We ran r2SCAN on Si on Hf's site next to a vacancy of Hf in HfSiO4 (I41/amd) (charge -4, C2 symmetry, further mode above the host's phonon bands: the only one, largest on an O with 1 Si and 1 Hf as neighbours) and found that its harmonic wavenumber is 1142 cm-1.
We ran PBEsol on the band of the bend of OH bonded to two Al (the 4th highest in wavenumber of 4 such; one mode per cell) at the reacting site after the step O-H* + HfCl4 → O-HfCl3* + HCl on amorphous Al2O3 with a surface OH density of 7.2 nm⁻² (lateral cell size 1.1 nm²) (remark: such values missed their lab check in r2SCAN+rVV10; one small patch, and a learned potential made the glass; other bonds also changed, which the equation doesn't show; the product may have lower forms) and found that its harmonic wavenumber is 767 cm-1.
We ran r2SCAN+rVV10 on the band of the bend of OH bonded to Si (mixed with the Si-O stretch of OH bonded to Si; motion of the slab's own bonds; the lower in wavenumber of 2 such; one mode per cell) at the reacting site before the step O-MoCl4* + H2O → O-MoCl3(OH)* + HCl (earlier: MoCl5 binds at O-H and loses Cl as HCl) on α-cristobalite SiO2(101) with 4.9 single silanols per nm² (1.6 nm² cell) (remark: such values missed their lab check in r2SCAN+rVV10) and found that its harmonic wavenumber is 898 cm-1.
When the band of the bend of CH bonded to two C and Ru (mixed with the wag of CH2 bonded to two C; the 2nd highest in wavenumber of 7 such; one mode per cell) at the reacting site after the step Ru(chd)(CO)3 → Ru(chd)(CO)2* + CO (chd = 1,3-cyclohexadiene) on β-Si3N4(0001) with 6.0 NH2 and 6.0 NH per nm² (1.5 nm² cell) is calculated with r2SCAN+rVV10 (remark: such values missed their lab check in r2SCAN+rVV10; the product may have lower forms), the harmonic wavenumber is 1349 cm-1 and the harmonic wavenumber with D in place of H is 1167 cm-1.
We ran r2SCAN on a nitrogen–silicon defect pair (NP–SiIn) in InP (charge +1, C3v symmetry, local vibrational mode: the 4th highest of 6, mostly of atoms other than the defect's Si and N, 2-fold degenerate, in a phonon gap) (remark: its lab check passed, but had no case like this) and found that its harmonic wavenumber is 267 cm-1 and its harmonic wavenumber (¹⁵N in place of ¹⁴N at the defect's N) is 267 cm-1.
When the band of the bend of CH bonded to two C and N (mixed with the rock of CH3 bonded to C; the lower in wavenumber of 2 such; 2 modes per cell) at the reacting site after the step SiH3(NiPr2) → SiH3* + NiPr2* on Ru(0001) with no preadsorbed species (lateral cell size 1.0 nm²) is calculated with rev-vdW-DF2 (remark: such values missed their lab check in r2SCAN+rVV10; the product may have lower forms), the harmonic wavenumber (intensity-weighted mean) is 1214 cm-1.
When a boron–oxygen defect pair (BAl–ON) in AlN (charge 0, Cs symmetry, local vibrational mode: the only one, mostly of atoms other than the defect's B and O, in a phonon gap) is calculated with PBEsol at r2SCAN's lattice (remark: its lab check passed, but had no case like this), the harmonic wavenumber is 583 cm-1.
When a vacancy–hydrogen defect pair (V_{Zn}–H_{i}) in zinc-blende ZnS (F-43m, No. 216) (charge -1, C3v symmetry, local vibrational mode: the 2nd highest of 3, a bend or wag of H across its bond to S, 2-fold degenerate) is calculated with r2SCAN, the harmonic wavenumber is 571 cm-1, the harmonic wavenumber (64-site cell, one k-point) is 577 cm-1 and the harmonic wavenumber (D in place of the defect's H) is 422 cm-1.
We ran r2SCAN+rVV10 on the band of the bend of OH bonded to two Hf (the 4th highest in wavenumber of 4 such; one mode per cell) at the reacting site after the step O-H* + SiCl4 → O-SiCl3* + HCl on hydroxylated m-HfO2(-111) with 2.3 terminal and 2.3 bridging OH groups per nm² (lateral cell size 1.3 nm²) (remark: such values missed their lab check in r2SCAN+rVV10; the product may have lower forms) and found that its harmonic wavenumber is 737 cm-1 and its harmonic wavenumber with D in place of H is 539 cm-1.
We ran HSE06 at r2SCAN's lattice on a beryllium–vacancy defect pair (BeGa–VN) in GaN (charge 0, C3v symmetry, local vibrational mode: the 3rd highest of 3, in a phonon gap) (remark: its lab check passed, but had no case like this) and found that its harmonic wavenumber is 446 cm-1.
When the band of the Si-O stretch of O bonded to Ga and Si (mixed with the scissor of SiH2 bonded to two O; one mode per cell) at the reacting site after the step O-SiH3* + H2O → O-SiH2(OH)* + H2 (earlier: SiH3(NiPr2) binds at O-H and loses NiPr2 as HNiPr2) on amorphous InGaZnO4 with a surface OH density of 6.9 nm⁻² (lateral cell size 1.2 nm²) is calculated with PBEsol (remark: such values missed their lab check in r2SCAN+rVV10; one small patch, and a learned potential made the glass; the product may have lower forms), the harmonic wavenumber is 965 cm-1.
We ran RPBE at r2SCAN's lattice on a nitrogen–hydrogen defect pair (N_{As}–H_{i}) in GaAs (charge 0, C3v symmetry, local vibrational mode: the 3rd highest of 4, 2-fold degenerate) and found that its harmonic wavenumber (64-site cell, one k-point) is 444 cm-1.
When the band of the wag of BH2 bonded to C and Si (one mode per cell) at the reacting site after the step BH3(g) → BH2* + H* (at the two atoms of one dimer (bare Si and bare C)) on clean, 2×1-reconstructed (001) face of silicon (lateral cell size 2.4 nm²) is calculated with r2SCAN+rVV10 (remark: the product may have lower forms), the harmonic wavenumber is 987 cm-1 and the harmonic wavenumber with D in place of H is 783 cm-1.
When a vacancy–hydrogen defect pair (V_{As}–H_{i}) in c-BAs (charge +1, C3v symmetry, local vibrational mode: the 3rd highest of 3 found about its light atoms, mostly of atoms other than the defect's H, in a phonon gap) is calculated with HSE06 at r2SCAN's lattice (remark: its lab check passed, but had no case like this), the harmonic wavenumber (64-site cell, one k-point) is 505 cm-1.
When a germanium–silicon defect pair (GeZr–SiZr) in monoclinic ZrO2 (charge +1, C1 symmetry, local vibrational mode: the highest of 3, mainly a stretch of O-Si) is calculated with RPBE at r2SCAN's lattice (remark: its lab check passed, but had no case like this), the harmonic wavenumber is 914 cm-1.
When a carbon–nitrogen defect pair (CS–NS) in 2H-MoS2 (2H polytype, at the measured lattice, charge -1, C3v symmetry, local vibrational mode: the 2nd highest of 4, shared by the defect's C and N) is calculated with r2SCAN, the harmonic wavenumber is 721 cm-1, the harmonic wavenumber (¹⁵N in place of ¹⁴N at the defect's N) is 712 cm-1 and the harmonic wavenumber (¹³C in place of ¹²C at the defect's C) is 706 cm-1.
We ran r2SCAN+rVV10 on the band of the bend of CH bonded to two C and Mo (the lower in wavenumber of 2 such; one mode per cell) at the reacting site after the step RuCp2 → Ru(C5H5)* + C5H5* on Mo(110) with no preadsorbed species (lateral cell size 1.1 nm²) (remark: such values missed their lab check in r2SCAN+rVV10; the product may have lower forms) and found that its harmonic wavenumber is 663 cm-1 and its harmonic wavenumber with D in place of H is 474 cm-1.
When the band of the antisymmetric deformation of CH3 bonded to C (mixed with the bend of CH bonded to two C and Pt; one mode per cell) at the reacting site after the step Pt(MeCp)Me3 → Pt(MeCp)Me2* + Me* on Ir(111) with no preadsorbed species (lateral cell size 1.0 nm²) is calculated with PBEsol (remark: such values missed their lab check in r2SCAN+rVV10; other bonds also changed, which the equation doesn't show; the product may have lower forms), the harmonic wavenumber is 1362 cm-1.
When the band of the Si-H stretch of SiH2 bonded to C and Ge (2 modes per cell) at the reacting site after the step SiH3CH3(g) → SiH2CH3* + H* (at the two atoms of one dimer (bare Ge and bare Ge)) on clean Ge(001)-2×1 (2.6 nm² cell) is calculated with PBEsol (remark: the product may have lower forms), the harmonic wavenumber (intensity-weighted mean) is 2124 cm-1.
We ran PBEsol at r2SCAN's lattice on a fluorine–silicon defect pair (FO–SiLa) in A-La2O3 (charge 0, at a 4-fold site of O, C1 but nearly Cs symmetry, local vibrational mode: the highest of 2) (remark: its lab check passed, but had no case like this) and found that its harmonic wavenumber is 630 cm-1.